First-principles data

We ran r2SCAN on hexagonal NaY₂S₃ (sodium yttrium sulfide) (space group P6₃/mmc, no. 194) and found that its energy of formation is -2.16 eV/atom.